First-principles data

Sn4Cd2S3Te3 in Pm, #6; DFT (PBEsol); crystallographic density Dx: 6.226 g cm⁻³; average distance from each atom to its closest neighbor: 2.809 Å; cell parameter a: 7.124 Å; lattice constant b: 4.203 Å; lattice parameter c: 10.50 Å; conventional unit cell angle β: 90.17 degrees
Y4SnSbS2 in P2/m, #10; DFT (PBEsol); θD^el: 302.9 K
vanadium digermanide in P6_222, #180, +3.6% (11-20) biaxial strain; PBEsol+DMFT; theoretical band gap Eg: 0.00 eV
In2HfSiO7 in Cm, #8, uniaxial strain ε = -0.8% along [001]; r2SCAN meta-GGA; cell volume per atom: 13.5 Å³ per atom
TiMnIrPd in P4_2/mmc, #131; DFT (PBEsol); K0: 180 GPa
CuMn2Se4 in C2/m; PBEsol+DMFT; maximum long-time d-shell magnetic moment in the paramagnetic phase: 3.666 μB; max. d-shell μ_inst: 3.830 μB
In2GeS4 in I-4m2; r2SCAN meta-GGA; density of states N(E) averaged over approximately EF ± 0.2 eV: 0.122 states/eV per atom
FePt6Ni in P4/mmm, #123; EAM (force field); shear modulus (VRH average): 76.21 GPa; Young's modulus E in the Hill approximation: 208.9 GPa; max. Γ phonon freq. (computed cell): 204.2 1/cm; Hill-averaged Poisson ratio: 0.371; longitudinal acoustic velocity (polycrystalline average): 4.398 km s⁻¹; polycrystalline transverse sound velocity: 1.992 km s⁻¹
Ga2SiSe in I-42d, #122; DFT (PBEsol); cell volume per atom: 22.9 Å³ per atom
NbWFe2Co8 in P-4m2, #115, biaxially strained by +2.25% in the (100) plane, cell otherwise fixed; DFT (PBEsol); net spin moment: 1.05 μ_B/atom
SrLiP in P6_3/mmc, #194, constrained to the SrLiAs lattice; optPBE-vdW; K0: 33 GPa
Mn2NiAl3 in P4/mmm, #123; rSCAN; density of states N(E) averaged over approximately EF ± 0.2 eV: 0.440 states/eV per atom; spin polarization near the Fermi level: -12.39 %; highest spin moment of any atom: 2.884 μB
Mn4Fe8NiPd in C2; DFT (PBEsol) (remark: doubtful); E_f: 0.04 eV atom⁻¹
Lu2Mo2C3 in C2/m, #12; DFT (PBEsol); density of states N(E) averaged over approximately EF ± 0.2 eV: 0.298 states/eV per atom
Ba2CdO3 in I4/mmm; r2SCAN meta-GGA; crystallographic density Dx: 6.362 g cm⁻³; average distance from each atom to its closest neighbor: 2.329 Å; cell parameter a: 3.830 Å; lattice parameter c: 15.48 Å; average distance from the Ba site to its 6 nearest neighbors: 2.726 Å
Ba5MgTe5S in Cm, #8; AM05; CBM effective mass: 0.29 mₑ
Cs2LiYI6 in Fm-3m, #225, +2% axial strain along [110] at fixed cross-section; r2SCAN meta-GGA; theoretical direct band gap: 3.445 eV
Mn3FeCo2Ni6 in Pmm2, #25, -1% (001) biaxial strain; HSE06 hybrid DFT; theoretical band gap Eg: 0.00 eV
WCu4 in I4/m; HISS; theoretical band gap Eg: 0.00 eV
FeCuBi2O6 in R3, #146; PET-OMat-S (machine-learned potential) (remark: not the ground state); K0: 105 GPa
CaAu5Ga2 in Immm; OFR2 (remark: doubtful: it includes the strain energy of another functional's geometry); E_f: -0.37 eV atom⁻¹
Fe2AsI in R3m, #160; DFT-LDA (remark: doubtful: the run may have ended in a false, metastable or unconverged electronic or spin state); net spin moment: 1.13 μ_B/atom
Hf2PdNiSi4 in Pm, #6; r2SCAN meta-GGA; reflectance at 589 nm: 53.14 %; RI at 589 nm: 3.453; extinction coefficient at 589 nm: 3.106; RI at 193 nm: 1.741; extinction coefficient at 193 nm: 2.498
Ru2Ir9Co in P4/mmm, #123, P = 4.5 GPa; BLYP; density of states N(E) averaged over approximately EF ± 0.4 eV: 1.024 states/eV per atom; spin polarization near the Fermi level: -0.86 %; highest spin moment of any atom: 0.538 μB